Within r2SCAN+rVV10, monoclinic HgAg₂SiTeS₃ (space group Cm, #8) is found to have a rate of change of the band gap with pressure of 39.9 meV/GPa, a calculated V(dE_g/dV) of -1.99 eV, a calculated hydrostatic deformation potential of the lowest direct gap (dE/d ln V) of -1.31 eV and a modulus of hydrostatic compression of 50.0 GPa.
Within DFT (r2SCAN), monoclinic MoTa₄Ti (space group C2/m, #12) is found to have a Fermi-level DOS including spin-orbit effects of 1.18 per eV per atom.
Within DFT (r2SCAN), orthorhombic In₅Pd₆Zr (space group Immm, #71) is found to have an optical absorption per unit volume of a small spherical particle in water between 400 and 700 nm of 20 μm²/μm³ and an optical absorption per unit volume of a small spherical particle in water between 700 and 1350 nm of 5.0 μm²/μm³.
rhombohedral Ga₃Ni₄Si (space group R3, #146) was studied in DFT (r2SCAN), where its elastic tensor component C15 equals -8.7 GPa.
Within DFT (r2SCAN), monoclinic LaBaN₄ (space group C2, #5) is found to have a reflectance at a wavelength of 450 nm of 24 %, a reflectance at a wavelength of 550 nm of 49 %, a reflectance at a wavelength of 633 nm of 62 % and a reflectance at a wavelength of 650 nm of 63 %.
Within r2SCAN+rVV10, NiSbTe3 (space group C2/m) is found to have a mean Bader effective charge Q_B of Ni of 0.10 e, a mean Bader effective charge Q_B of Sb of 0.34 e and a mean Bader effective charge Q_B of Te of -0.15 e.
Within DFT (r2SCAN), tetragonal ZnNbTiHf (space group P4mm, #99) is found to have a shear modulus of 29.4 GPa, a modulus of elasticity in tension of 81.0 GPa, a Poisson ratio of 0.38, a ρ of 8.95 g cm⁻³, a modulus of hydrostatic compression of 110 GPa and a universal elastic anisotropy index of 6.6.
Within DFT (r2SCAN), orthorhombic Pt₆Co₂V (space group Fmmm, #69) is found to have an elastic tensor component C44 of 102 GPa, an elastic tensor component C55 of 173 GPa and an elastic tensor component C66 of 105 GPa.
monoclinic Be₂Cs₂S₃ (space group C2/c, #15) was studied in r2SCAN+rVV10, where its ratio of bulk to shear moduli (K/G) equals 2.57, its longitudinal sound velocity equals 3.06 km s⁻¹, its shear wave velocity equals 1.55 km s⁻¹, its Debye sound velocity v_D equals 1.73 km s⁻¹, its Debye temperature θ_D equals 169 K and its glass limit of κ_lat equals 0.37 W m⁻¹ K⁻¹.
Within DFT (r2SCAN), orthorhombic Sn₂NiSr (space group Cmcm, #63) is found to have a Ni 3d orbital occupancy per atom of 9.0, a DOS-weighted average of E − E_F over occupied Ni 3d states of -1.77 eV, a Sn 5s orbital occupancy per atom of 1.5, a DOS-weighted average of E − E_F over occupied Sn 5s states of -7.48 eV, a Sn 5p orbital occupancy per atom of 3.1 and a DOS-weighted average of E − E_F over occupied Sn 5p states of -2.57 eV.
Within DFT (r2SCAN), tetragonal SnZrMg (space group P4/nmm, #129) is found to have a Drude plasma energy ħΩ_p of 3.24 eV, a root mean square (RMS) electron velocity on the Fermi surface of 4.66 ×10⁵ m/s, a bulk resistivity × electron mean free path of 23.1 ×10⁻¹⁶ Ω m², a lowest plasma frequency ω_p of 2.58 eV, an ω_p,max of 4.27 eV and a ρλ product along the best axis of 15.3 ×10⁻¹⁶ Ω m².
orthorhombic TlTb₂ (space group Pmmn, #59) was studied in DFT (r2SCAN), where its DOS at the Fermi level equals 0.45 per eV per atom.
monoclinic C₄H₁₄N₂O₆S₂Zn (space group C2/c, #15) was studied in r2SCAN+rVV10, where its N 2p orbital occupancy per atom equals 3.9, its centroid of the occupied N 2p PDOS (E_VBM = 0) equals -7.38 eV, its H 1s orbital occupancy per atom equals 0.6, its centroid of the occupied H 1s PDOS (E_VBM = 0) equals -6.08 eV, its Zn 3d orbital occupancy per atom equals 9.9 and its centroid of the occupied Zn 3d PDOS (E_VBM = 0) equals -4.78 eV.
rhombohedral InZnPd₆Ba₂ (space group R3̄, #148) was studied in DFT (r2SCAN), where its heat of formation equals -0.56 eV atom⁻¹.
Within DFT (r2SCAN), monoclinic V₂Cr₃TlS₈ (space group Cm, #8) is found to have a formation energy relative to the convex hull of 0.0 meV/atom, a cohesive energy of 4.33 eV atom⁻¹, a ρ of 4.60 g cm⁻³ and a DFT+SOC formation energy of -1.066 eV atom⁻¹.
cubic Ni₃Y₃Sb₄ (space group I4̄3d, #220) was studied in hybrid DFT (HSE06), where its calculated energy gap equals 0.00 eV.